At the r2SCAN level, O substituting for C at an a-type threading edge dislocation (TED) in SiC [P6₃mc, No. 186] (4H crystal, dislocation running along [0001], b = 1/3⟨11-20⟩, plane of glide (11̄00), energetically preferred core of those found, line coverage of one defect per 10.1 Å) (remark: not checked against measurements) shows a transition level above the bulk valence band (+1/0, at the core) of 0.79 eV, a transition level above the bulk valence band (+2/+1, in the bulk) of 1.70 eV and a transition level above the bulk valence band (+1/0, in the bulk) of 1.96 eV.

At the r2SCAN level, Zn on an interstitial site at the Shockley partial with a 90° angle between Burgers vector and dislocation line in Si [Fd3̄m, No. 227] (Burgers vector 1/6⟨112⟩, line along ⟨110⟩, glide plane (111), core structure: glide set, with the single-period reconstruction, one defect per 15.4 Å of line) (remark: not checked against measurements) shows a transition level above the bulk valence band (+1/0, at the core) of 0.13 eV, a transition level above the bulk valence band (+2/+1, in the bulk) of 0.03 eV and a transition level above the bulk valence band (+1/0, in the bulk) of 0.40 eV.

According to r2SCAN, Sb on Al's site at the Sb core of the 90° Shockley partial in AlSb [F4̄3m, No. 216] (Burgers vector 1/6⟨112⟩, line along ⟨110⟩, glide plane (111), core structure: glide set, with the double-period reconstruction, one defect per 17.5 Å of line) (remark: not checked against measurements; includes the potential of a charged line, which depends on the cell) has a transition level above the bulk valence band (0/-1, at the core) of 0.35 eV and a transition level above the bulk valence band (-1/-2, at the core) of 0.58 eV.